* SrZnB2O5 (C2), neutral O vacancy (site 3 of 3), 27-atom cell, from the pure elements: TPSS (remark: doubtful: it includes the strain energy of another functional's geometry) ΔE_f 4.86 eV
* orthorhombic Au₃Ag (Pmm2, #25), Au_Ag× center, Ag-rich environment, 32 atoms per supercell: hybrid DFT (HSE06) (remark: doubtful: it includes the strain energy of another functional's geometry) ΔE_f 0.16 eV
* monoclinic ordered CdSe₀.₇₅Te₀.₂₅ (Pm, #6), Hᵢ× center, pure-element reservoirs, 32-atom supercell: rev-vdW-DF2 (remark: doubtful: it includes the strain energy of another functional's geometry) ΔE_f 1.79 eV
* hexagonal Ti₃Ru₂Sn₃ (P-62m, #189), Sn_Ru× center, pure-element reservoirs, 24-atom supercell: r2SCAN+SOC ΔE_f 1.81 eV
* cubic RhCuAl₂ (Fm-3m, #225), Cu_Al× center, pure-element reservoirs, 32-atom supercell: DFT (r2SCAN) (remark: doubtful) ΔE_f 0.91 eV
* hexagonal Fe₄ZnGaC₂ (P-6m2, #187), Fe_Zn× center, pure-element reservoirs, 32-atom supercell: DFT (r2SCAN) (remark: doubtful: it includes the strain energy of another functional's geometry) ΔE_f 0.32 eV
* trigonal BaIrSbO₆ (P312, #149), v_O× center, pure-element reservoirs, 27-atom supercell: mBEEF (remark: doubtful: it includes the strain energy of another functional's geometry) ΔE_f 3.27 eV
* rhombohedral CoPdO₃ (R-3, #148), Oᵢ× center, pure-element reservoirs, 40-atom supercell: DFT-LDA (remark: doubtful: it includes the strain energy of another functional's geometry) ΔE_f 1.57 eV
* monoclinic SrMg₁₁Ni (C2/m, #12), v_Ni× center, pure-element reservoirs, 52-atom supercell: DFT (r2SCAN) ΔE_f 0.81 eV
* trigonal LaAgCdP₂ (P3m1, #156), Cd_La× center, pure-element reservoirs, 45-atom supercell: hybrid DFT (HSE06) (remark: doubtful: it includes the strain energy of another functional's geometry) ΔE_f 5.09 eV
* trigonal MnS₂O₆F₂ (P-3, #147), Mn_S× center, pure-element reservoirs, 33-atom supercell: hybrid DFT (HSE06) (remark: doubtful: it includes the strain energy of another functional's geometry) ΔE_f 3.43 eV
* CaCuO2 (Cmmm), neutral Cu vacancy (4-fold site), 32-atom cell, from the pure elements: hybrid DFT (HSE06) (remark: doubtful: it includes the strain energy of another functional's geometry) ΔE_f -0.33 eV
* trigonal Ga₆Al₂AsSb₇ (P3m1, #156), v_Ga× center (site 2 of 6), pure-element reservoirs, 48-atom supercell: MACE-MPA-0+D3(BJ) (machine-learned potential) ΔE_f 1.66 eV
* rhombohedral Zr₂TiMoC₄ (R3m, #160), v_Zr× center (site 2 of 2), pure-element reservoirs, 32-atom supercell: hybrid DFT (HSE06) (remark: doubtful: it includes the strain energy of another functional's geometry) ΔE_f 8.42 eV
* Zr₂TaSnSe₈, v_Se× center (site 4 of 8) in a sheet, pure-element reservoirs, 36-atom supercell: r2SCAN+SOC (remark: doubtful: it includes the strain energy of another functional's geometry) ΔE_f 2.25 eV
* tetragonal TiMoCu (P4/nmm, #129), Cu_Ti× center, pure-element reservoirs, 24-atom supercell: vdW-DF3-opt1 (remark: doubtful: it includes the strain energy of another functional's geometry) ΔE_f 1.35 eV
* hexagonal Sc₆CoTe₂ (P-62m, #189), Te_Sc× center (13-fold site), pure-element reservoirs, 27-atom supercell: DFT (PBEsol) ΔE_f -0.01 eV
* Ti6NiBi2 (P31m), neutral O interstitial, 27-atom cell, from the pure elements: hybrid DFT (HSE06) (remark: doubtful: it includes the strain energy of another functional's geometry) ΔE_f -4.13 eV
* C49 TiSi₂, v_Si× center (8-fold site), Ti-rich environment, 30 atoms per supercell: DFT (r2SCAN) ΔE_f 0.46 eV
* Ag6ZnGa (P4/mmm), neutral H interstitial, 32-atom cell, from the pure elements: SOGGA (remark: doubtful: it includes the strain energy of another functional's geometry) ΔE_f 0.52 eV
* orthorhombic SrTcO₃ (Imma, #74), Hᵢ× center, pure-element reservoirs, 30-atom supercell: DFT (PBEsol) ΔE_f 1.11 eV
* tetragonal Mg₄SnSb (P4/mmm, #123), v_Sb× center, pure-element reservoirs, 48-atom supercell: MS-PBEl (remark: doubtful: it includes the strain energy of another functional's geometry) ΔE_f 1.07 eV
* tetragonal Pt₃NiAl₄ (P4/mmm, #123), v_Ni× center, pure-element reservoirs, 32-atom supercell: DFT (PBEsol) ΔE_f 1.02 eV
* Mo5CuAl2 (P-4m2), neutral Al-on-Mo antisite (next to 4 Al, 2 Cu and 8 Mo), 32-atom cell, from the pure elements: DFT-LDA (remark: doubtful: it includes the strain energy of another functional's geometry) ΔE_f -0.66 eV